Compound  Space group  System  Method  Result  expt.
PNO$_2$F$_6$  C2/m  -  HISS  theoretical smallest direct gap 6.929 eV  -
ordered In$_{0.25}$Ga$_{0.75}$As  Pmm2  -  HISS  theoretical smallest direct gap 1.433 eV  In0.25Ga0.75As (alloy, F-43m): band gap 1.18 eV (film, strained on GaAs, optical measurement)
TiSi$_3$C$_4$  Pmm2  -0.5% biaxial strain in the (001) plane  DD-r²SCANH  theoretical smallest direct gap 2.391 eV  -
ordered PbS$_{0.4}$Se$_{0.6}$  I4/mmm  -  DFT-HSE06  theoretical smallest direct gap 0.779 eV; hole mass (harmonic mean over directions) 0.140 m_e  -